Computed values

When the (0001) facet of Fe-Co compound Fe4Co3 (space group R-3m, No. 166) (d_slab = 5.7 Å) is calculated with v2-sregTM, the near-Fermi-level density of states (DOS, window half-width ≈ 0.2 eV) is 0.439 states/eV per atom and the maximum atom-resolved spin moment is 3.088 μB.

We ran r2SCAN on a neutral barium vacancy (V_{Ba}) in barium scandium tantalum oxide (Ba2ScTaO6) (space group P4/mmm, No. 123) (supercell size: 30 atoms) and found that its total spin magnetic moment of the cell is 2 μB and its maximum atom-resolved spin moment is 0.301 μB.